DFT results

Within SOGGA, a Zn substitutional on Cu ($\mathrm{Zn_{Cu}}$) in Hf$_2$CuAs$_4$ [P-4m2, No. 115] (1 out of 4) is found to have a density of states within about 0.4 eV of the Fermi level of 0.237 states/eV per atom.

A Sb substitutional on Si ($\mathrm{Sb_{Si}}$) in Pd$_3$Ni$_3$GeSi$_2$ [P31m, No. 157] (1 out of 6) was studied in WC, where its density of states within about 0.4 eV of the Fermi level equals 0.250 states/eV per atom.

Within GGA-PBEsol, a neutral vacant Te site ($\mathrm{Va_{Te}}$) (site 3 of 4) in Hf$_4$ZrSe$_6$Te$_4$ [P3m1, No. 156] (calculated in a cell of 45 atoms) is found to have a density of states within about 0.4 eV of the Fermi level of 0.315 states/eV per atom.

Ti$_5$In$_6$ [Immm, No. 71] was studied in OFR2, where its density of states within about 0.4 eV of the Fermi level equals 0.823 states/eV per atom.

A Ti substitutional on Hf ($\mathrm{Ti_{Hf}}$) in Hf$_4$AlP [I422, No. 97] (1 out of 16) was studied in HSEsol, where its density of states within about 0.4 eV of the Fermi level equals 0.321 states/eV per atom.

Within HISS, CaY$_2$Cu [P4/mmm, No. 123] is found to have a density of states within about 0.4 eV of the Fermi level of 0.674 states/eV per atom.

Within HSE, Nb3Mo4 [R-3] is found to have a density of states within about 0.4 eV of the Fermi level of 0.497 states/eV per atom.

Within rVV10, an Y substitutional on Hf ($\mathrm{Y_{Hf}}$) (site 2 of 2) in Hf$_2$Pt$_3$Ni$_3$ [P6$_3$/mmc, No. 194] (1 out of 12) is found to have a density of states within about 0.4 eV of the Fermi level of 0.361 states/eV per atom.

Within HSE, a neutral native Ag interstitial ($\mathrm{Ag_{i}}$) in Rb$_2$PdAgF$_6$ [I4/mmm, No. 139] (calculated in a cell of 30 atoms) (remark: doubtful: the run may have ended in a false, metastable or unconverged electronic or spin state) is found to have a density of states within about 0.4 eV of the Fermi level of 0.120 states/eV per atom.

Within HSE, a neutral Sb vacancy in CuSnSb2 [I-42d] (32-atom cell) is found to have a density of states within about 0.4 eV of the Fermi level of 0.438 states/eV per atom.

Ge$_3$SiC [C2/m, No. 12] was studied in r²SCAN, where its density of states within about 0.4 eV of the Fermi level equals 0.063 states/eV per atom.

L12 Fe3Ni [Pm-3m] was studied in GGA-PBEsol, where its density of states within about 0.4 eV of the Fermi level equals 1.511 states/eV per atom, its spin polarisation near the Fermi level equals 13.33 %, its shear modulus (Hill average) equals 94.32 GPa, its Young's modulus (Hill average) equals 236.8 GPa, its largest spin moment on one atom equals 1.859 μB and its energy of mixing from Ni and Fe in the Fm-3m structure equals 5.818 meV/atom.

A Zn substitutional on Co ($\mathrm{Zn_{Co}}$) (next to 9 Co and 3 Ir) in IrCo$_5$ [P-62m, No. 189] (1 out of 30) was studied in r2SCAN+rVV10, where its density of states within about 0.4 eV of the Fermi level equals 0.807 states/eV per atom, its spin polarisation near the Fermi level equals -61.89 % and its largest spin moment on one atom equals 1.932 μB.

Within optB88-vdW, a neutral vacant Ta site ($\mathrm{Va_{Ta}}$) (site 3 of 3) in ZrTa$_5$Mo$_6$ [C2/m, No. 12] (calculated in a cell of 24 atoms) is found to have a density of states within about 0.4 eV of the Fermi level of 0.997 states/eV per atom.

A neutral Sr-on-Mg antisite ($\mathrm{Sr_{Mg}}$) (8-fold site) in Sr$_4$Mg$_3$Al [P4/mmm, No. 123] (calculated in a cell of 32 atoms) was studied in r2SCAN+SOC, where its density of states within about 0.4 eV of the Fermi level equals 0.761 states/eV per atom.

Within GGA-PBEsol, TiWCo$_2$Si$_4$ [P2/m, No. 10] is found to have a density of states within about 0.4 eV of the Fermi level of 0.596 states/eV per atom and a largest spin moment on one atom of 0.139 μB.

Within r²SCAN, a Pt substitutional on Sn ($\mathrm{Pt_{Sn}}$) in A15 V$_3$Sn (1 out of 8) is found to have a density of states within about 0.4 eV of the Fermi level of 1.168 states/eV per atom.

Ti$_2$W [P-3m1, No. 164] was studied in HSE, where its density of states within about 0.4 eV of the Fermi level equals 1.044 states/eV per atom.

C14 Be$_2$W [P6$_3$/mmc, No. 194] was studied in HSE, where its density of states within about 0.4 eV of the Fermi level equals 0.181 states/eV per atom.

Within PBEsol+D3(BJ), Bi substituting for Sn (site 3 of 3) in AuCu7Sn8 [P2/m] (1 in 16) is found to have a density of states within about 0.4 eV of the Fermi level of 0.342 states/eV per atom.

CrMnRh4Al2 [P4/mmm] was studied in GGA-PBEsol, where its density of states within about 0.4 eV of the Fermi level equals 0.641 states/eV per atom, its spin polarisation near the Fermi level equals 79.35 % and its largest spin moment on one atom equals 3.584 μB.

A W substitutional on Ta ($\mathrm{W_{Ta}}$) in Ta$_2$Nb$_2$Mn [I4/mmm, No. 139] (1 out of 10) was studied in r2SCAN+SOC, where its density of states within about 0.4 eV of the Fermi level equals 0.793 states/eV per atom.

Pd substituting for Pt (site 3 of 5) in Mg3CrPt12 [P4/mmm] (1 in 24) was studied in r²SCAN, where its density of states within about 0.4 eV of the Fermi level equals 0.814 states/eV per atom, its spin polarisation near the Fermi level equals 11.12 %, its net spin moment of the cell equals 5.119 μB and its largest spin moment on one atom equals 3.098 μB.

Within HISS, a neutral vacant In site ($\mathrm{Va_{In}}$) (4-fold site) in In$_3$Ga$_3$S$_8$ [Imm2, No. 44] (calculated in a cell of 28 atoms) is found to have a density of states within about 0.4 eV of the Fermi level of 0.093 states/eV per atom.

SnGe$_6$Si [R3m, No. 160] was studied in r²SCAN, where its density of states within about 0.4 eV of the Fermi level equals 0.034 states/eV per atom.

Ga substituting for Ge in LaGe [Pnma] (6.25% Ga) was studied in r2SCAN+SOC, where its density of states within about 0.4 eV of the Fermi level equals 0.741 states/eV per atom.

Within GGA-PBEsol, Ga$_2$In$_3$BAsSb$_5$ [Pmm2, No. 25] is found to have a density of states within about 0.4 eV of the Fermi level of 0.090 states/eV per atom and an energy of mixing from Ga2B4AsSb5 and Ga2In4AsSb5 in the Pmm2 structure of 58.91 meV/atom.

TaNb$_3$Sn$_8$ [P422, No. 89] was studied in r²SCAN, where its density of states within about 0.4 eV of the Fermi level equals 0.541 states/eV per atom and its energy of mixing from TaSn2 and NbSn2 in the I4/mcm structure equals -0.761 meV/atom.

La2RhNiB2N2 [P-4m2] was studied in BEEF-vdW, where its density of states within about 0.4 eV of the Fermi level equals 0.338 states/eV per atom.

Within r²SCAN, a Na substitutional on Ca ($\mathrm{Na_{Ca}}$) in CaFePN [P4/nmm, No. 129] (1 out of 8) is found to have a density of states within about 0.4 eV of the Fermi level of 0.307 states/eV per atom.

La$_8$P$_3$NTe$_4$ [R-3m, No. 166] was studied in HSE, where its density of states within about 0.4 eV of the Fermi level equals 0.322 states/eV per atom.

A Pb substitutional on Sb ($\mathrm{Pb_{Sb}}$) in Yb$_4$Rh$_7$Sb$_6$ [Im-3m, No. 229] (1 out of 24) was studied in optB86b-vdW, where its density of states within about 0.4 eV of the Fermi level equals 0.402 states/eV per atom.